Within PBEsol, the band of the antisymmetric Sn-O stretch of OH bonded to Sn (one mode per cell) at the reacting site before the step Sn-O-H* + HfCl4 → Sn-O-HfCl3* + HCl (earlier: SnCl4 binds at O-H and loses Cl as HCl, then H2O replaces the grafted group's Cl with OH, releasing HCl (three times)) on α-cristobalite SiO2(101) with 4.9 single silanols per nm² (1.6 nm² cell) (remark: not checked against measurements; rough, from few k-points) is found to have an infrared intensity (per cell, summed over both in-plane directions) of 200 km/mol.